Task: estimate the MACE-MPA-0 (machine-learned potential) result for SnSiO4 (space group P321).
Answer: wavenumber of the lowest-lying optical phonon at the Brillouin zone centre (negative if imaginary) -86.21 cm-1

Q: What does GLLB-SC give for Mg3Al2N4 (space group C2/c)?
A: The calculated direct gap E_g,dir is 4.775 eV.